Compound  Space group  Case  Functional  Remark  Result
(010) facet of MnP-type NiSi after random addition of 0.75 ML of native atoms at crystal lattice positions  -  mean of 2 samples, 114 Å² surface cell  PBEsol + Boltzmann transport  the same calculation in r2SCAN missed its lab check on pure metals  degree of diffuse electron scattering, 1 - p (0 when purely specular) 0.883; ⟨Δρ·d⟩ per surface, average over current directions, thick film 19.20 μΩ cm nm; thickness-normalized surface resistivity contribution, Δρ·t per surface, thick film, [100] current direction 14.81 μΩ cm nm; thickness-normalized surface resistivity contribution, Δρ·t per surface, thick film, [001] current direction 23.60 μΩ cm nm
AlMe2Cl adsorbed on amorphous SiO2 with 4.1 F per nm²  -  coverage 0.69 per nm², intact  RPA+rSE@PBEsol//r²SCAN+rVV10  not checked against measurements; one small patch, and a learned potential made the glass; counts from the monomer, though the vapour can be largely dimers; the surface is metastable, as it has a lower form; at best metastable, as a reacted form is lower in r2SCAN+rVV10  Ead (negative values indicate attraction to the surface) -0.62 eV
amorphous Al2O3 with 7.2 OH per nm²  -  P atom (in Cl2P; bonded to 2 Cl, and to O of the surface) of reacted PCl3 (split into Cl2P (on O) and HCl (with H from the slab, with no bond to the surface)), coverage 0.90 per nm²  PBEsol ΔSCF on r²SCAN+rVV10 geometries  not checked against measurements; one small patch, and a learned potential made the glass; the surface is metastable, as it has a lower form; other products may be lower  ΔEB(P 2p3/2) relative to P bound to 3 Cl in PCl3(g) -1.92 eV
subsurface B (interstitial) at stepped Mo(321)  -  1.8 B atoms/nm², most stable site 2.15 to 4.3 Å deep  rev-vdW-DF2  this method missed its lab check on pure metals  B absorption energy E_abs referenced to gas-phase BH3 − 3/2 H2 (negative values are exothermic) 0.40 eV; ΔE vs. B(ads) 1.68 eV
tetragonal YCu2Ge2  I4/mmm, #139  r2SCAN structure  r2SCAN  -  specific Sharvin conductance, (001) plane 0.414 ×10¹⁵ S/m²; specific Sharvin conductance, (100) plane 0.418 ×10¹⁵ S/m²; specific Sharvin conductance, (110) plane 0.403 ×10¹⁵ S/m²; specific Sharvin conductance, (101) plane 0.421 ×10¹⁵ S/m²; specific Sharvin conductance, (111) plane 0.407 ×10¹⁵ S/m²
third intermediate in the aqueous cleavage of the Si-N bond of Si(NHSiH3)(NH2)2-NHSiH3 (a cluster model of silicon nitride) by HF2⁻  -  3 further explicit waters, etchant at 1 mol/L, associative path; at this point: adduct  B3LYP-D4/C-PCM  -  distance between the central Si and the leaving N 1.728 Å; length of the new Si-F bond 1.735 Å; new bond–leaving group bond angle 90 °
tetragonal ordered Ge0.25Si0.75  P-4m2, #115  point defect Sr_Ge, an ordered alloy  DD-RSH-CAM  this method missed its lab check  (+/0) thermodynamic transition level above the valence band edge 0.21 eV; donor ionization energy (+/0) 0.69 eV; acceptor ionization energy (0/-) 0.50 eV; (0/-) thermodynamic transition level below the conduction band edge 0.39 eV
Na interstitial in a-Zn2SiO4  -  charge +1, mean over cells' lowest sites  r2SCAN  a learned potential made the glass  Na Bader charge 0.89 e; net magnetic moment (spin) 0 Bohr magnetons